Within r2SCAN meta-GGA, BaCaAuAs2 in Cmc21 (spin polarisation off) is found to have a cell volume per atom of 27.0 Å³ per atom. Within r²SCAN+rVV10, Sb3S4 in P-3m1 is found to have a cell volume per atom of 24.8 Å³ per atom. Within r2SCAN meta-GGA, LiMnOs3 in P212121 is found to have a cell volume per atom of 14.2 Å³ per atom. Within r2SCAN meta-GGA, Zn2MoO5 in C2 is found to have a cell volume per atom of 12.1 Å³ per atom. Within r2SCAN meta-GGA, Ti3Ru4Sb2 in R3m is found to have a cell volume per atom of 16.3 Å³ per atom. Within r2SCAN meta-GGA, HfTi3N in Pmn21 is found to have a cell volume per atom of 15.6 Å³ per atom. Within r2SCAN meta-GGA, Mg3TaO5 in P1 is found to have a cell volume per atom of 10.3 Å³ per atom. MoMn3AlAs4 in Cm was studied in r²SCAN+rVV10, where its cell volume per atom equals 17.8 Å³ per atom.